Computed values

r2SCAN+rVV10 predicts that a slab model of the antipolar orthorhombic Pbca ZrO<sub>2</sub> (001) surface (free-standing, 6 cation layers) (indices in the a, b, c = 10.1, 5.3, 5.1 Å setting, adsorbate-free) (remark: not checked against measurements) has an avg. cation Bader charge, cation layer no. 1 from surface, avg. of both faces of 2.59 e, an avg. cation Bader charge, cation layer no. 2 from surface, avg. of both faces of 2.67 e and an avg. cation Bader charge, cation layer no. 3 from surface, avg. of both faces of 2.68 e.